Computed values

- tetragonal Cr₂Zn in I4/mmm, No. 139: DFT (r2SCAN) (remark: not the ground state; doubtful) lowest optical phonon at the zone centre (negative if imaginary) 109.6 cm⁻¹
- trigonal Ta₅W in P3̄m1, No. 164: DFT (r2SCAN) lowest optical phonon at the zone centre (negative if imaginary) 102.9 cm⁻¹
- Ag10InSn in C2/m, +1.5% biaxial strain in the (001) plane: DFT (r2SCAN) lowest optical phonon at the zone centre (negative if imaginary) 39.03 cm⁻¹
- CaNi3B in P4mm, on the lattice of CaPt3B: HSEsol (remark: doubtful: a control may not isolate what it is meant to, or may not be quite as described) lowest optical phonon at the zone centre (negative if imaginary) 116.6 cm⁻¹